According to HSE06 hybrid DFT, an Al atom (bonded to 4 O at 1.82 to 2.01 Å; 1.6 Å from the defect's centre; 1.9 Å into the amorphous Al2O3 from the interface) at an O vacancy (charge 0; 0.3 Å into the amorphous Al2O3 from the interface) in a stack of amorphous HfO2 film on amorphous Al2O3 (remark: one small model of the interface) has an intrinsic-atomic-orbital (IAO) charge of Al (ground state) of 0.86 e.